low-density amorphous InGaZnO4 (5.53 g/cm³), O atom (bonded to 3 In at 2.03 to 2.19 Å), defect-free, quenched sample 4 by r²SCAN (remark: such values missed their lab check; a learned potential made the glass) -> NQCC C_Q for ¹⁷O -2.83 MHz, EFG asymmetry parameter η 0.46